DFT results

HSE06 hybrid DFT run on (010) orthorhombic Cd2ZnSeTe2 surface (#36), 7.6 Å thick layer finished: ionisation energy = 5.9 eV
r2SCAN meta-GGA run on orthorhombic WRuCu2Al6 (#38), neutral ruthenium on the aluminum site (site 1 of 6), 30 atoms per supercell finished: avg. 1NN radial relaxation around the defect (+ outward, − inward) = 0.010 Å, largest displacement magnitude among host-lattice atoms = 0.246 Å